DFT results

We ran DFT-r2SCAN on Al₂CoMnNi₂ (space group P4/mmm, no. 123) and found that its formation energy is -0.49 eV/atom.
We ran DFT-r2SCAN on BaMo₂O₇ (barium dimolybdate) (space group P2₁/c, no. 14) (non-spin-polarized) and found that its density is 5.36 g/cm³ and its cohesive energy is 5.78 eV/atom.
When SrInO2(NO2) (space group P-1) is calculated with DFT-r2SCAN, the volume is 13.8 Å³/atom.
When NO₃Ti₄ (space group Pm-3m, no. 221) is calculated with DFT-r2SCAN, the bulk modulus is 230 GPa.
We ran DFT-r2SCAN on anti-Ruddlesden-Popper Ba₄OSb₂ (space group I4/mmm, no. 139) and found that its shear modulus is 23 GPa and its Young's modulus is 57 GPa.
When Cr₂FeP₃(010) (space group Pnma, no. 62) is calculated with DFT-r2SCAN, the work function is 4.85 eV.
When AgAu₂P₅Ti (space group P2₁/m, no. 11) is calculated with r²SCAN+rVV10, the density is 7.04 g/cm³, the energy above competing phases is 215 meV/atom, the cohesive energy is 3.89 eV/atom and the states at Fermi level is 0.28 per eV per atom.
When S₅Zn₃Zr (space group Pmma, no. 51) is calculated with DFT-r2SCAN, the formation energy is -1.19 eV/atom.
We ran DFT-r2SCAN on Be₁₈Ni₂ScSi₄Ti (space group I4/mcm, no. 140) and found that its formation energy is -0.20 eV/atom.
We ran r²SCAN+rVV10 on Ru3Se5F2 (space group P21) (remark: the magnetic order is undecided) and found that its net magnetic moment is 0.00 μB/atom.
When Ga₃O₆Y (space group Pna2₁, no. 33) is calculated with DFT-r2SCAN, the density is 5.83 g/cm³ and the cohesive energy is 5.50 eV/atom.
We ran r²SCAN+U on CdHoMnO₆Sc (space group Pc, no. 7) and found that its volume is 11.2 Å³/atom.